With DFT-r2SCAN, we obtain for TiRh6In5 intermetallic in Cmmm, orthorhombic a Ti 3d partial density of states at the Fermi level per eV per Ti atom of 0.52, a Rh 4d partial density of states at the Fermi level per eV per Rh atom of 0.37, an In 5s partial density of states at the Fermi level per eV per In atom of 0.024 and an In 5p partial density of states at the Fermi level per eV per In atom of 0.16.
Calculations on CaLaCu10 intermetallic in Pmmm, orthorhombic with DFT-r2SCAN yield a Cu–Cu nearest-neighbor distance of 2.47 Å, a nearest-neighbour Ca–Cu distance of 2.89 Å and a nearest-neighbour La–Cu distance of 2.97 Å.
With DFT-r2SCAN, we obtain for Ta3V3Pt2 intermetallic in Pmm2, orthorhombic a magnetic moment of 0.1 μ_B/atom.
Calculations on C10H6CaN4O4 in I41/amd with r2SCAN+rVV10 shifted to the HSE06 gap yield an ordinary index no at 589 nm (E ⊥ c) of 1.69 and an index of refraction for c-polarized light (589 nm) of 1.85.
Calculations on Eu2O2(CO3) in Cmcm, orthorhombic with DFT-r2SCAN yield an electric field gradient Vzz at C of 2.90 ×10²¹ V/m² and an asymmetry parameter of the electric field gradient at C of 0.11.
With r2SCAN+rVV10, we obtain for K2TeBr4 in I4/mmm a calculated minimum direct energy gap of 2.01 eV and a calculated band gap with SOC of 1.90 eV.
Calculations on Be2TeSe in I-42d, tetragonal with DFT-HSE06 yield a calculated energy gap of 3.0 eV.
Calculations on TiV4Ir5 intermetallic in Pmma, orthorhombic with DFT-r2SCAN yield a V–V nearest-neighbor distance of 2.52 Å, a nearest-neighbour V–Ir distance of 2.54 Å, a Ti–Ti nearest-neighbor distance of 2.55 Å and a nearest-neighbour Ti–Ir distance of 2.61 Å.
Calculations on Ca3Pd7In2 intermetallic in R-3m, rhombohedral with DFT-r2SCAN yield an average net Bader charge per Ca atom of 1.40 e, an average net Bader charge per Pd atom of -0.70 e and an average net Bader charge per In atom of 0.35 e.
With DFT-r2SCAN, we obtain for MnFe4SiB2 in I4/mcm, tetragonal a ρλ product along the least favorable axis of 13.7 ×10⁻¹⁶ Ω m² and a charge-current spin polarization Pj of 30 %.
With DFT-r2SCAN, we obtain for molybdenum iron gallium nitride (MoFe2GaN) in P4/mmm, tetragonal an unscreened plasma frequency of 3.31 eV, a Fermi velocity vF (rms) of 3.35 ×10⁵ m/s, a figure of merit ρ0λ of 16.3 ×10⁻¹⁶ Ω m², a minimum plasma energy ħω_p of 2.93 eV, a largest principal value of ωp of 3.97 eV and a figure of merit ρλ along the optimal transport axis of 11.6 ×10⁻¹⁶ Ω m².
Calculations on calcium manganese chloride (CaMnCl6) in C2, monoclinic with r2SCAN+U+rVV10 yield an electron effective mass along an axis tilted 9 degrees from [101] of 0.98 m₀, an electron effective mass along the b axis of 2.3 m₀ and an electron effective mass along an axis tilted 5 degrees from [10−1] of 12 m₀.